First-principles data

α-cristobalite SiO2(101) surface with 4.9 single silanol groups/nm², reaction O-Pd(acac)* + N2H4 → O-Pd(NHNH2)* + Hacac (co-reactant's ligand exchange; following O-H* + Pd(acac)2 → O-Pd(acac)* + Hacac; the grafted Pd is bonded to one O and one OH of the surface), periodic cell with a 1.63 nm² cross section
functional: rev-vdW-DF2//r2SCAN+rVV10
remark: not checked against measurements
reaction energy from separated reactants to separated products: 0.61 eV
reaction energy ΔE at the best site sampled, with reactants and products at infinite separation: 0.15 eV
energy of reaction with all products still adsorbed, relative to the isolated reactants: -0.25 eV
energy of desorption of the volatile reaction product: 0.86 eV

reaction Ta((CH3)3CN)(N(CH3)2)2(NH)* → Ta((CH3)3CN)(N(CH3)2)(NH)* + N(CH3)2* on N-terminated ε-TaN(10-11)
functional: r2SCAN+rVV10//rev-vdW-DF2
remark: this method puts whole depositions too far uphill
reaction energy for separately adsorbed reactants and products: -1.35 eV

surface step SiH3SiH2(ads) → SiH3(ads) + SiH2(ads) on RuSi(110) (CsCl type, Ru/Si termination) with 8.2 preadsorbed Si per nm², simulation cell of 0.97 nm² in the surface plane
functional: rev-vdW-DF2
remark: not checked against measurements; the surface itself rearranges; an adsorbed state may be short-lived; a pose with a barely broken bond is lower
reaction energy for separately adsorbed reactants and products: -0.97 eV

otherwise clean 2×2 adatom reconstruction of Si(111), reaction F* + H* → HF(g) (recombinative desorption) at an adatom and the nearest rest atom (Si-F and Si-H), 1.54 nm² slab cell
functional: rev-vdW-DF2//r2SCAN+rVV10
remark: not checked against measurements
net reaction energy to the desorbed, separated products: 2.67 eV
E_rxn, adsorbed final state, no desorption: 2.30 eV
desorption energy of the volatile product: 0.37 eV

amorphous phase of HfSiO4, reaction Si-O + HCl → Si-Cl + H-O of one molecule with one Si-O bond, for one 1.57 Å Si–O bond chosen for a low-energy transition state, attacked Si bonded to 4 O, leaving O bonded to 1 Si and 1 Hf with a bond angle of 163°
functional: r2SCAN on r2SCAN+rVV10 geometries
remark: the same calculation in r2SCAN+rVV10 missed its lab check on reaction energies; a learned potential made the glass; other bonds change too; the search is unsure in glasses with a metal; the molecule splits at another bond first; the attacked bond doesn't fully break
Δ_rE relative to the infinitely separated molecule and glass, negative if exoergic: 0.92 eV

reaction TiCp(NH)Cl3* → Ti(HCl)CpNCl2* on N/Ti-terminated TiN(100)
functional: optB88-vdW//rev-vdW-DF2
remark: this method puts whole depositions too far uphill
reaction energy for separately adsorbed reactants and products: 1.90 eV

amorphous phase of WO3, reaction W-O + HBr → W-Br + H-O of one molecule with one W-O bond, single reaction site picked for a low TS: breaking bond 2.02 Å, first shell of attacked W 5 O, first shell of leaving O 2 W, angle at leaving atom 145°
functional: PBE0-D3(BJ) on r2SCAN+rVV10 geometries
remark: the same calculation in r2SCAN+rVV10 missed its lab check on reaction energies; a learned potential made the glass; other bonds change too; its cells are open ones, with large voids; the search is unsure in glasses with a metal; the molecule splits at another bond first; the attacked bond doesn't fully break
Δ_rE relative to the infinitely separated molecule and glass, negative if exoergic: -0.73 eV

CoCl2(ad) → CoCl(ad) + Cl(ad) on Co/Si-terminated CoSi(100) precovered with 5.1 × 10¹⁴ I atoms/cm², simulation cell of 1.17 nm² in the surface plane
functional: RPBE//rev-vdW-DF2
remark: this method puts whole depositions too far uphill; the layer rearranges into a higher form than its reference, and a lower one may exist; the search may have missed a lower arrangement of the layer
reaction energy for separately adsorbed reactants and products: 0.15 eV

CH2CH* dissociation to CH2C* + H* at the (100) surface of rhodium
functional: rev-vdW-DF2
remark: not checked against measurements
reaction energy for separately adsorbed reactants and products: -0.35 eV

Ge(110) covered by 1 ML F (one per top Ge atom), etch step (*Ge)(*GeF)2GeF + H(g) → (*GeF)2GeHF + *Ge• (H• breaking the Ge-Ge back bond), lateral cell area of 1.36 nm²
functional: RPBE//r2SCAN+rVV10
remark: not checked against measurements
ΔE_rxn (separated reactants → product): -1.29 eV

P-doped silica glass (PSG, atomic P/Si = 1/8, Si32P4O74 supercell), reaction P=O + H2 → P(H)-OH of one molecule with one P=O bond, for a single 1.45 Å double bond picked because its product lies low, with 4 O on the attacked P and 1 P on the O of the double bond
functional: r2SCAN+rVV10
remark: this method missed its lab check on reaction energies; the glass is a bond-switching model
Δ_rE relative to the infinitely separated molecule and glass, negative if exoergic: 0.55 eV

surface step SiBr* + H* → HBr* + Si* over Si-terminated Mo5Si3(110)
functional: r2SCAN+rVV10//rev-vdW-DF2
remark: not checked against measurements
reaction energy for separately adsorbed reactants and products: 1.91 eV

reaction SiClN(C(CH3)(NCH3))(CH3)* → SiN(C(CH3)(NCH3))(CH3)* + Cl* on Ni/Si-terminated NiSi(010) (axes b < a < c)
functional: optB88-vdW//rev-vdW-DF2
remark: not checked against measurements
reaction energy for separately adsorbed reactants and products: -0.04 eV

the reaction AlH(CH3)2* → Al(CH3)2* + H* on Al/Co-terminated CoAl(110) precovered with 6.6 CH3 per nm², 0.91 nm² cell
functional: rev-vdW-DF2
remark: this method puts whole depositions too far uphill; the layer rearranges into a higher form than its reference, and a lower one may exist; an adsorbed state may be short-lived
reaction energy for separately adsorbed reactants and products: 0.02 eV

hydroxylated hexagonal La2O3(0001), with 10.0 OH per nm², reaction OH* + HCOOH → O2CH* + H2O (surface group's replacement), 1.20 nm² cell
functional: r2SCAN+rVV10
remark: not checked against measurements; the product isn't quite the equation's
reaction energy from separated reactants to separated products: -0.93 eV
E(adsorbed products) − E(separated reactants), before desorption: -1.33 eV
desorption energy of the volatile product: 0.41 eV

fluorinated beta-Ga2O3(010), 11.6 F/nm², ligand transfer F* + SiCl2(CH3)2 → Cl* + SiFCl(CH3)2, which hands Cl to a top Ga atom (originally bonded to 3 F and 2 O), lateral cell area of 1.37 nm²
functional: HSE06-D3(BJ)//r2SCAN+rVV10
remark: not checked against measurements; the ligand ends on another atom; the surface is metastable, as it has a lower form
ΔE_r from the lowest-energy bound state found to the separated products: 1.01 eV